DFT results

compound & space group & system & method & remark & result \\
\hline
Ni$_3$CuAl$_6$ & P3m1 & +1.5% shear deformation between [1$\bar{1}$00] and [0001] & DFT-r2SCAN & - & density of states within about 0.2 eV of the Fermi level 0.223 states/eV per atom; energy relative to the unstrained cell 0.927 meV/atom; shear stress 1.444 GPa \\
Pb$_2$HgS$_2$Te & Cm & - & DFT-PBEsol & - & volume 28.3 Å³ per atom \\
Y$_2$Co$_5$P$_2$ & P4/mmm & - & DFT-HSE06 & doubtful: it relaxed to a cell whose proportions differ from the given one's by over 8% & density of states within about 0.2 eV of the Fermi level 0.185 states/eV per atom; spin polarisation near the Fermi level 7.30 %; largest spin moment on one atom 2.069 μB \\
O3-NaScO$_2$ & - & - & r²SCAN+rVV10 & - & mean electron mass 1.10 electron masses \\